When O-deficient site (V_O) with added S close to the a-SiO$_{2}$/a-InGaZnO$_{4}$ interface (3.3 Å into the amorphous InGaZnO4 from interface 1) is calculated with TASK (remark: one site in one model; a metastable level in HSE06; the glass itself may hold the carrier; the same calculation in HSE06 missed its lab check), the transition level above valence band of amorphous InGaZnO4 (+2/+1) is 1.52 eV and the transition level above valence band of amorphous InGaZnO4 (+1/0) is 0.35 eV.